Simulation summary

[r2SCAN+SOC] Hg3Te2S [Cmc21], holes (remark: The undoped crystal's own electrons and holes change the coefficient by 10 μV/K or more up to 10¹⁹ per cm³ at 300 K, up to 10²⁰ at 600 K and up to 10²⁰ at 900 K, and the second set's often at heavier doping and lower temperature too. Those values, of which some even have their sign reversed, hang on the gap, and on giving electrons and holes the same relaxation time. r2SCAN usually makes a gap too narrow): S (300 K, doping 1e+18 cm⁻³) = -66 μV/K, S (300 K, doping 1e+19 cm⁻³) = 104 μV/K, S (300 K, doping 1e+20 cm⁻³) = 116 μV/K, S (300 K, doping 1e+21 cm⁻³) = 35 μV/K
[HSE06+SOC] C6H12Li2O12S2 [P-1], hole transport (remark: The holes are so heavy that they may hop rather than move in bands, which the calculation assumes): S (300 K, doping 1e+18 cm⁻³) = 756 μV/K, S (300 K, doping 1e+19 cm⁻³) = 557 μV/K, S (300 K, doping 1e+20 cm⁻³) = 358 μV/K, S (300 K, doping 1e+21 cm⁻³) = 148 μV/K